DFT results

With DFT (PBEsol), we obtain for Ga2TiHf2 in P4/mbm, no. 127 a stiffness matrix element C13 of 98.00 GPa, a stiffness matrix element C33 of 180.0 GPa, a stiffness matrix element C44 of 114.1 GPa, a max. atomic spin moment m_s of 0.491 Bohr magnetons, a VRH Poisson's ratio of 0.240 and a speed of sound (longitudinal, polycrystalline) of 4.885 km s⁻¹.